an isolated Mo adatom on Cu(111) whose top layer contains Pd at a fraction of 1/4 was studied in r2SCAN+rVV10 (remark: the added element's arrangement is assumed), where its adatom–Cu bond length (shortest) at the lowest-barrier diffusion transition state equals 2.49 Å, its h_TS of the easiest hop (zero at the clean surface's outermost atom) equals 2.07 Å, its Bader charge at the saddle point for the most favorable hop equals 0.47 e and its absolute Hirshfeld spin moment of the adatom at the saddle point of the easiest hop equals 4.29 μ_B.